Computed values

Q: What does rSCAN give for Ta2Nb2CN2 [I-4m2] (1 + 1 superlattice) (remark: doubtful: it includes the strain energy of another functional's geometry)?
A: The formation energy is -1.0 eV per atom.

Q: What does GGA-PBE give for Cs2HgPbF6 [P4/mmm, no. 123] (superlattice with a 1 + 1 repeat)?
A: The Debye temperature from elastic constants is 197.5 K.

Q: What does GGA-PBEsol give for ordered CaTe0.5Se0.5 [P4/mmm, no. 123] (superlattice with a 3 + 3 repeat)?
A: The crystal density is 4.193 g/cm3, the avg. NN distance rNN is 2.962 Å, the unit cell dimension a is 4.321 Å, the unit-cell parameter c is 18.24 Å, the average nearest-neighbor distance around Te (CN = 6) is 3.091 Å and the average nearest-neighbor distance around Se (CN = 6) is 3.011 Å.

Q: What does GGA-PBEsol give for SnPbSSe [P3m1] (3 + 3 superlattice)?
A: The formation energy is -0.4 eV per atom.

Q: What does rVV10 give for ZrWSSe3 [P3m1] (4 + 4 superlattice)?
A: The cell volume per atom is 23 Å³/atom.

Task: estimate the GGA-PBEsol result for ordered In0.5Ga0.5Sb [P3m1, no. 156] (superlattice with a 1 + 1 repeat).
Answer: formation energy -0.1 eV per atom

Task: estimate the r²SCAN result for CrMoN2 [P63/mmc].
Answer: cell volume per atom 9 Å³/atom

Task: estimate the PBEsol+SOC result for ordered MgTe0.5Se0.5 [P4/mmm, no. 123] (superlattice with a 1 + 1 repeat).
Answer: hole effective mass (harmonic mean over directions) 0.289 m₀